[WC] ordered Mg0.5Cd0.5Se (No. 160), (11-20) facet, 8.5 Å thick layer: ionization potential = 6.02 eV
[DFT-LDA] Ge2Si5 (Imm2), neutral Cu interstitial, 28-atom cell (remark: doubtful): net μ_spin per cell = 0.000 Bohr magnetons, largest on-site spin moment = 0.000 Bohr magnetons
[r2SCAN meta-GGA] Pd2GeSi (Pmn21), (100) surface, 3.4 Å film: electron work function = 4.81 eV
[DFT (PBE)] InBN2 (P3m1) (remark: doubtful): average high-frequency dielectric constant = 8.578, long-wavelength index of refraction (isotropic average) = 2.929
[LAK] BeNi3Al2 (Cmmm), neutral Be-on-Ni antisite (12-fold site), 24-atom cell: N(E) within ~0.4 eV of EF = 0.424 states/eV per atom
[WC] wurtzite HgS, (10-10) facet, 10.8 Å thick layer: electron affinity = 4.71 eV
[MACE-MPA-0 (machine-learned potential)] LaY7O8H8 (No. 99): polycrystalline transverse sound velocity = 3.724 km/s, elastic-constant Debye temperature TD = 524.9 K
[PET-OMat-S (machine-learned potential)] InGaAlP3 (No. 156): B0 = 71 GPa
[PBE+D3] fcc Au, (111) facet, 18.8 Å thick layer (remark: doubtful: it includes the strain energy of another functional's geometry): surface energy = 1.53 J/m^2; vs observed: Au (Fm-3m): mean surface energy 1.4 J/m² (solid-vapor)
[HSE06 hybrid DFT] In6PAs3Sb2 (No. 156), Cd_{In} center (site 1 of 6), sublattice concentration 1/18: calculated HOMO-LUMO gap = 0.000 eV
[HSE06 hybrid DFT] ferroelectric LiNbO3 (R3c), (11-20) surface, 10.3 Å film: ionization potential = 8.00 eV
[PBE+D3(BJ)] ordered WS1.5Se0.5 (No. 31), Bi_{Se} center, sublattice concentration 1/4 (remark: doubtful: the moment doesn't fit the electron count, so bands are partly filled on this k-mesh): net μ_spin per cell = 0.733 Bohr magnetons, largest on-site spin moment = 0.114 Bohr magnetons
[HSE06@PBE] ordered Cd0.8Zn0.2S0.4Te0.6 (No. 8): calculated widest gap in the density of states around EF = 0.761 eV, calculated HOMO-LUMO gap = 0.761 eV
[HSE06 hybrid DFT] GeSb2STe3, ultrathin sheet (remark: doubtful): ionization potential = 5.09 eV
[r²SCAN+rVV10] CdInAlO4 (No. 160), neutral V_{In} center, 28-atom simulation cell, with respect to the elemental phases (remark: doubtful: it includes the strain energy of another functional's geometry): defect formation energy = 9.40 eV
[r²SCAN+D3(BJ)-ATM] ordered In0.25Ga0.25Al0.5N (No. 82), (100) facet, 11.4 Å thick layer: electron affinity = 4.42 eV
[r²SCAN+rVV10] TaWMoP3 (No. 38) (remark: doubtful: it includes the strain energy of another functional's geometry): ΔEf = -0.72 eV per atom
[DFT (PBEsol)] GeSiCSn (No. 160), (11-20) facet, 9.4 Å thick layer: electron work function = 4.56 eV
[PW91] AgCuAl2 (No. 44): B0 = 102 GPa
[rVV10] CdCl2 (No. 166), ultrathin sheet, 1L nanosheet: electron affinity = 4.40 eV
[HSE06@PBE] NaCl-type BaTe, (110) facet, 17.5 Å thick layer: calculated Eg^dir = 2.033 eV
[DFT-LDA] TaWMo3P5 (No. 156), B_{P} center (site 4 of 5), sublattice concentration 1/20: substitution energy E_sub = 1.29 eV
[GLLB-SC] Hf3S5Se (No. 8), ultrathin sheet, 2-layer slab (remark: doubtful): effective mass of electrons = 0.46 m0
[PBEsol+D3(BJ)] AlIn3Ga2As6 (P1) (remark: doubtful: it includes the strain energy of another functional's geometry): alloy formation enthalpy from the Cc parent compounds In2GaAs3 and Al2GaAs3 = 3.766 meV atom⁻¹